Computed values

Q: What does DFT-PBEsol give for BaPbN2C2S2Cl2 (Pm) (-2.4% uniaxial strain along [010]) (remark: doubtful)?
A: The harmonic average of the effective mass of holes over crystal directions is 0.974 m₀.